Calculated properties

With HSE06 on r2SCAN geometries, we obtain for an O atom (bonded to 1 In, 2 Ga and 1 Zn at 1.86 to 2.17 Å) in InGaZnO4 (amorphous) (melt-quench model no. 8, without defects) (remark: such values missed their lab check; a learned potential made the glass) a ¹⁷O quadrupolar coupling constant C_Q of 2.83 MHz.